DFT results

Cu2GeS3 in Imm2, No. 44; DFT (LDA); volume 17.4 Å³ per atom
Hf2PbC in P6_3/mmc, No. 194, biaxial ε∥ = +1.5%, (0001) plane; PET-MAD-S 1.6 (machine-learned potential); volume 18.3 Å³ per atom
BaCdOSe in P6_3mc, No. 186, biaxial ε∥ = +0.75%, (0001) plane; rMS-RPBEl; volume 26.6 Å³ per atom
K3TeO4Cl in P-43m; hybrid DFT (HSE06); volume 23.6 Å³ per atom